Calculated properties

Crystal & Method & Remark & Hole barrier height [eV] \\
\hline
W$_{3}$Al on an a-HfSiO$_{4}$ substrate & r²SCAN with HSE06 band edges & a learned potential made the glass; doubtful & 4.805 \\